Calculations on Cu4Al3 (R-3) with revTPSS yield an average DOS within approximately ±0.4 eV of the Fermi level of 0.194 states/eV per atom. With r2SCAN, we obtain for Te-site Bi (site 1 of 3) in Mo$_{2}$V$_{2}$S$_{5}$Te$_{3}$ (P3m1, no. 156) (1/9 substitution) an average DOS within approximately ±0.4 eV of the Fermi level of 0.341 states/eV per atom, an electron spin polarization in an energy window around E$_{F}$ of -6.38 %, a total spin moment per cell of 6.009 Bohr magnetons and a largest local magnetic moment (spin contribution) of 1.137 Bohr magnetons. Calculations on a neutral Ga-on-Al antisite (site 1 of 3) in Ca2CuGa3Al4 (P-4m2) (30-atom cell) with HSE06 yield an average DOS within approximately ±0.4 eV of the Fermi level of 0.217 states/eV per atom. Calculations on Ga substituting for Sn in TaFe2Sn (Fm-3m) (1 in 8) with PBEsol (remark: not the ground state) yield an average DOS within approximately ±0.4 eV of the Fermi level of 0.642 states/eV per atom, an electron spin polarization in an energy window around E$_{F}$ of 57.36 %, a total spin moment per cell of 7.05 Bohr magnetons and a largest local magnetic moment (spin contribution) of 0.805 Bohr magnetons. Calculations on Ag$_{3}$BiSe$_{4}$ (Pmn2$_{1}$, no. 31) with optB86b-vdW yield an average DOS within approximately ±0.4 eV of the Fermi level of 0.572 states/eV per atom. With HSE06, we obtain for Al substituting for In in Hf3InN2 (P63/mmc) (1 in 6) an average DOS within approximately ±0.4 eV of the Fermi level of 0.334 states/eV per atom. With r2SCAN+rVV10, we obtain for AlB3N3As (Pm) an average DOS within approximately ±0.4 eV of the Fermi level of 0.143 states/eV per atom. With r2SCAN+SOC, we obtain for Sc-site Hf in MgSc$_{2}$Al$_{9}$ (P4/mmm, no. 123) (1/8 substitution) an average DOS within approximately ±0.4 eV of the Fermi level of 0.359 states/eV per atom.